{"compound": "ordered Ba0.5Sr0.5Mg", "space_group": "Cm", "method": "PET-MAD-S 1.6 (machine-learned potential)", "remark": "without LO-TO splitting", "highest Γ-point phonon frequency [cm⁻¹]": 192}
{"compound": "Mn2P (dimanganese phosphide)", "space_group": "P-62m", "system": "(10-10) surface plane, 15.6 Å thick film", "method": "DFT (PBEsol)", "specific surface energy [J m⁻²]": 2.37}
{"compound": "InSn4", "space_group": "Ccce", "method": "DFT (PBE)", "volume [A^3/atom]": 29.0}
{"compound": "fcc calcium", "space_group": "Fm-3m", "system": "(110) surface plane, 7.8 Å thick film", "method": "r2SCAN meta-GGA", "electronic density of states near the Fermi level (within about 0.2 eV) [states/eV per atom]": 1.214}